Calculated properties

Crystal & Symmetry & Theory & Result \\
\hline
La2CoGaSn & P4/mmm & r²SCAN & average Bader volume per La atom 23.8 Å3; average Bader volume per Co atom 16.7 Å3; average Bader volume per Ga atom 22.5 Å3; average Bader volume per Sn atom 40.9 Å3 \\
CsPdI$_{2}$Br$_{6}$ & #5 & r²SCAN+rVV10 & average Bader volume per Cs atom 41.2 Å3; average Bader volume per Pd atom 15.7 Å3; average Bader volume per I atom 45.9 Å3; average Bader volume per Br atom 36.1 Å3 \\
Y$_{6}$Cu$_{5}$Ga intermetallic & #65 & r²SCAN & average Bader volume per Y atom 16.8 Å3; average Bader volume per Cu atom 25.0 Å3; average Bader volume per Ga atom 28.2 Å3 \\
Sc$_{2}$Hf$_{2}$C$_{3}$ (scandium hafnium carbide) & #12 & r²SCAN & average Bader volume per Sc atom 11.2 Å3; average Bader volume per Hf atom 15.8 Å3; average Bader volume per C atom 16.0 Å3 \\
Zr$_{2}$AsTe$_{2}$ & #166 & r²SCAN+rVV10 & average Bader volume per Zr atom 14.7 Å3; average Bader volume per As atom 26.7 Å3; average Bader volume per Te atom 37.4 Å3 \\
NiSbF$_{5}$ & #2 & r²SCAN+U & average Bader volume per Ni atom 9.0 Å3; average Bader volume per Sb atom 18.7 Å3; average Bader volume per F atom 13.8 Å3 \\
La$_{2}$Pt$_{3}$In$_{5}$ intermetallic & #36 & r²SCAN & average Bader volume per La atom 21.9 Å3; average Bader volume per Pt atom 26.5 Å3; average Bader volume per In atom 21.0 Å3 \\
Sc$_{3}$As$_{2}$Te & #194 & r²SCAN & average Bader volume per Sc atom 11.5 Å3; average Bader volume per As atom 30.7 Å3; average Bader volume per Te atom 36.5 Å3 \\
Nb2MoRh & P4/mmm & r²SCAN & average Bader volume per Nb atom 14.3 Å3; average Bader volume per Mo atom 17.5 Å3; average Bader volume per Rh atom 19.2 Å3 \\
ordered Cs$_{1.5}$Li$_{0.5}$MgBr$_{4}$ & #164 & r²SCAN+rVV10 & average Bader volume per Cs atom 39.9 Å3; average Bader volume per Li atom 4.0 Å3; average Bader volume per Mg atom 6.3 Å3; average Bader volume per Br atom 44.6 Å3 \\
KGaGeO$_{4}$ & #159 & r²SCAN & average Bader volume per K atom 20.2 Å3; average Bader volume per Ga atom 8.9 Å3; average Bader volume per Ge atom 7.9 Å3; average Bader volume per O atom 17.5 Å3 \\
Co$_{2}$CuAl$_{3}$ intermetallic & #123 & r²SCAN & average Bader volume per Co atom 18.5 Å3; average Bader volume per Cu atom 17.0 Å3; average Bader volume per Al atom 5.8 Å3 \\
ScFeNiGe$_{2}$ (scandium iron nickel germanide) & #119 & r²SCAN & average Bader volume per Sc atom 11.8 Å3; average Bader volume per Fe atom 12.8 Å3; average Bader volume per Ni atom 13.9 Å3; average Bader volume per Ge atom 19.0 Å3 \\
Ba$_{3}$Pd$_{4}$Sb$_{4}$ (barium palladium antimonide) & #47 & r²SCAN+rVV10 & average Bader volume per Ba atom 26.7 Å3; average Bader volume per Pd atom 24.8 Å3; average Bader volume per Sb atom 29.6 Å3 \\
MgIr$_{3}$B (magnesium iridium boride) & #189 & r²SCAN & average Bader volume per Mg atom 5.4 Å3; average Bader volume per Ir atom 18.5 Å3; average Bader volume per B atom 6.1 Å3 \\
HfP$_{2}$O$_{7}$ & #14 & r²SCAN & average Bader volume per Hf atom 9.8 Å3; average Bader volume per P atom 2.8 Å3; average Bader volume per O atom 17.0 Å3 \\
C$_{7}$H$_{11}$Cl$_{3}$O & #2 & r²SCAN+rVV10 & average Bader volume per C atom 8.1 Å3; average Bader volume per H atom 6.4 Å3; average Bader volume per O atom 17.6 Å3; average Bader volume per Cl atom 28.9 Å3 \\
C$_{2}$H$_{5}$O$_{3}$Re & #14 & r²SCAN+rVV10 & average Bader volume per Re atom 12.4 Å3; average Bader volume per H atom 6.2 Å3; average Bader volume per C atom 10.4 Å3; average Bader volume per O atom 16.9 Å3 \\
La$_{4}$Zn$_{2}$N (lanthanum zinc nitride) & #12 & r²SCAN & average Bader volume per La atom 27.3 Å3; average Bader volume per Zn atom 29.5 Å3; average Bader volume per N atom 14.9 Å3 \\
Rb$_{2}$PbIn$_{2}$O$_{6}$ (rubidium lead indium oxide) & #12 & r²SCAN & average Bader volume per Rb atom 24.3 Å3; average Bader volume per Pb atom 14.4 Å3; average Bader volume per In atom 12.3 Å3; average Bader volume per O atom 15.6 Å3 \\
Rb$_{4}$K$_{3}$AgF$_{8}$ (rubidium potassium silver fluoride) & #166 & r²SCAN & average Bader volume per Rb atom 25.1 Å3; average Bader volume per K atom 19.3 Å3; average Bader volume per Ag atom 22.3 Å3; average Bader volume per F atom 17.1 Å3 \\
C$_{26}$H$_{24}$N$_{2}$O$_{4}$ & #2 & r²SCAN+rVV10 & average Bader volume per C atom 9.8 Å3; average Bader volume per H atom 5.8 Å3; average Bader volume per O atom 17.8 Å3; average Bader volume per N atom 13.7 Å3 \\
Fe$_{2}$Rh$_{3}$Pd$_{3}$ intermetallic & #47 & r²SCAN & average Bader volume per Fe atom 10.3 Å3; average Bader volume per Rh atom 15.2 Å3; average Bader volume per Pd atom 15.0 Å3 \\
Ba$_{2}$Ag$_{5}$Zn$_{4}$ intermetallic & #12 & r²SCAN & average Bader volume per Ba atom 29.3 Å3; average Bader volume per Ag atom 24.9 Å3; average Bader volume per Zn atom 18.8 Å3 \\
LaRhPtAs$_{2}$ (lanthanum rhodium platinum arsenide) & #129 & r²SCAN & average Bader volume per La atom 21.0 Å3; average Bader volume per Pt atom 21.4 Å3; average Bader volume per Rh atom 18.7 Å3; average Bader volume per As atom 17.6 Å3 \\
Hf6Co7Ga16 & Fm-3m & r²SCAN & average Bader volume per Hf atom 15.0 Å3; average Bader volume per Co atom 13.7 Å3; average Bader volume per Ga atom 14.8 Å3 \\
Sr$_{2}$ZnSbAs & #36 & r²SCAN+rVV10 & average Bader volume per Sr atom 20.6 Å3; average Bader volume per Zn atom 19.8 Å3; average Bader volume per Sb atom 48.4 Å3; average Bader volume per As atom 38.9 Å3 \\
aravaipaite (Pb$_{3}$AlF$_{9}$·H$_{2}$O) & #2 & r²SCAN & average Bader volume per Pb atom 20.4 Å3; average Bader volume per Al atom 3.0 Å3; average Bader volume per O atom 16.2 Å3; average Bader volume per H atom 1.6 Å3; average Bader volume per F atom 13.7 Å3 \\
PdPt$_{2}$Ge$_{4}$ (palladium platinum germanide) & #12 & r²SCAN & average Bader volume per Pd atom 17.6 Å3; average Bader volume per Pt atom 20.2 Å3; average Bader volume per Ge atom 15.8 Å3 \\
V$_{6}$RhAl intermetallic & #200 & r²SCAN & average Bader volume per V atom 12.2 Å3; average Bader volume per Rh atom 20.5 Å3; average Bader volume per Al atom 14.0 Å3 \\
Y6CuTe5 & C2/m & r²SCAN+rVV10 & average Bader volume per Y atom 17.2 Å3; average Bader volume per Cu atom 33.9 Å3; average Bader volume per Te atom 40.8 Å3 \\
ZrTi$_{2}$Ni$_{2}$Pd$_{2}$As$_{4}$ & #6 & r²SCAN & average Bader volume per Zr atom 13.5 Å3; average Bader volume per Ti atom 10.4 Å3; average Bader volume per Ni atom 12.7 Å3; average Bader volume per Pd atom 18.4 Å3; average Bader volume per As atom 20.4 Å3 \\